DFT results

low-density a-InGaZnO<sub>4</sub> model with ρ = 4.75 g·cm⁻³, O atom (neighbours Ga at 1.83 Å (which has 4 O), Zn at 1.96 Å (4 O), In at 2.11 Å (3 O); 1.76 Å from the defect) at an O vacancy (charge +1; the missing O was bonded to 1 In, 1 Ga and 2 Zn; nearest metals Zn at 2.1 Å, Ga at 2.2 Å, In at 2.4 Å, Zn at 2.9 Å and Zn at 2.9 Å) by DFT-r2SCAN (remark: a learned potential made the glass; this form is never the stable one in HSE06) => local s spin magnetization inside the PAW sphere 0.008 electrons, p-projected spin density integrated over the atomic PAW sphere 0.056 electrons
non-crystalline SiO<sub>2</sub> with 4.1 surface OH groups per square nanometer, reaction O-H* + Ru(EtCp)(NC4H4) → O-Ru(NC4H4)* + EtCpH (Ru(EtCp)(NC4H4) = (ethylcyclopentadienyl)(pyrrolyl)ruthenium), 10 Pa gas pressure, 1.45 nm² cell by transition-state theory on r2SCAN+rVV10 (remark: this method missed its lab check on sticking probabilities; a lower path may exist; an upper limit; one patch of a glass that a learned potential made; the adsorbed and transition states count from slightly different forms of the surface; the product can fall back, so it assumes a further step that takes 1 s; the reference surface relaxed to a lower form; the slab has a lower form; with estimated vibrations) => log10 of the net turnover frequency in s⁻¹ at 150 °C, neglecting competing reactions -18.7, log10 of the net turnover frequency in s⁻¹ at 250 °C, neglecting competing reactions -14.3, log10 of the net turnover frequency in s⁻¹ at 350 °C, neglecting competing reactions -11.6, log10 of the net turnover frequency in s⁻¹ at 450 °C, neglecting competing reactions -9.7
Ru(0001), with a quarter layer of O in hcp hollows (2×2), F atom (bonded to Ru of the surface; one of 2 alike) of reacted XeF2 (split into Xe (on Ru) and 2 × F (on Ru)), coverage 0.99 per nm² by r2SCAN ΔSCF on r2SCAN+rVV10 geometries (remark: its lab check passed, but had no case like this; other products may be lower) => Fermi-referenced F 1s XPS binding energy calibrated to a single measured peak 682.00 eV